{"formula": "Pd5Pt3As16", "sg": "R-3", "xc": "r²SCAN+rVV10", "formation energy from the elements [eV per atom]": -0.45}
{"formula": "TiZn₁₆Sn₁₅As₈P₂₄", "sg": "#1", "xc": "r²SCANh", "formation energy from the elements [eV per atom]": -0.30}